Calculated properties

Calculations on vanadium (V, which isn't a vacancy) on Si's site next to interstitial H in 4H-SiC (space group P63mc) (on the quasi-cubic site of Si, net spin 1 μB at charge -1 and 2 μB at charge -2) with hybrid DFT (HSE06) (remark: such values missed their lab check) yield a FWHM at 0 K of the luminescence from hole capture by a centre of charge -2 of 0.42 eV.